compound & case & theory & remark & log10 reaction rate (s⁻¹ per free site, from gas, 1 Torr, 25 °C) & log10 reaction rate (s⁻¹ per free site, from gas, 1 Torr, 250 °C) & log10 reaction rate (s⁻¹ per free site, from gas, 1 Torr, 600 °C) & log10 k (k in s⁻¹, reaction from the adsorbed state, 25 °C) & log10 k (k in s⁻¹, reaction from the adsorbed state, 250 °C) \\
\hline
siloxane-terminated α-quartz SiO2(0001), bare & etch step (*O)SiF3 + HCl(g) → *OH + SiClF3(g) (HCl breaking the last Si-O back bond; once the site has reacted with 3 HF), 1.44 nm² cell & transition-state theory on HSE06-D3(BJ)//r2SCAN+rVV10 & r2SCAN+rVV10 missed its lab check on barriers & -17.2 & -8.9 & -4.4 & -12.0 & -2.3 \\